{"compound": "hydroxylated α-Al₂O₃(0001) with 15.3 bridging OH per nm²", "system": "reaction O-ZrCl3* + H2O → O-ZrCl2(OH)* + HCl (co-reactant's ligand exchange; following O-H* + ZrCl4 → O-ZrCl3* + HCl; the grafted Zr is bonded to one O and two OH of the surface), 1.37 nm² surface cell", "method": "r2SCAN+rVV10", "remark": "not checked against measurements", "adsorption energy before reaction (negative if bound) [eV]": -0.79, "reaction energy (from the separated reactants to the separated products) [eV]": 0.40, "reaction energy (from the separated reactants to the adsorbed products, before desorption) [eV]": -0.17, "desorption energy of the gaseous product [eV]": 0.57}
{"compound": "reaction Ni(CH2CHCH2)(Cp)* → Ni(CH2CHCH)(Cp)* + H* on Al/Ni-terminated NiAl(110) precovered with 4.3 C2H5 per nm²", "system": "0.94 nm² surface supercell", "method": "harmonic transition-state theory on rev-vdW-DF2", "remark": "this method missed its lab check on clean surfaces' barriers; the layer rearranges into a higher form than its reference, and a lower one may exist; may be too fast, as any rise to the separated fragments isn't counted", "log10 of the forward rate constant in s⁻¹ (200 °C)": -0.7, "log10 of the forward rate constant in s⁻¹ (300 °C)": 1.5, "log10 of the forward rate constant in s⁻¹ (400 °C)": 3.1, "log10 of the reaction probability per collision from the gas (300 °C, if the layer doesn't block it)": -12.3}
{"compound": "Zr_Si in CoSi(100) (Co/Si-terminated, site depth 0.6 Å)", "method": "rev-vdW-DF2", "remark": "this method missed its lab check on pure metals", "segregation energy (from the like site 4.4 Å deep, negative if this site is favored) [eV]": -1.07}
{"compound": "C on Si's site with added H near the interface of HfO2 on Si(001)", "system": "3.2 Å into the Si from interface 1, the upper (001) face of Si against HfO2", "method": "TASK", "remark": "one site in one model; the passivant doesn't stay bonded at the defect; its depth differs with its charge; the same calculation in HSE06 missed its lab check", "transition level above valence band of Si (+1/-1) [eV]": 0.96}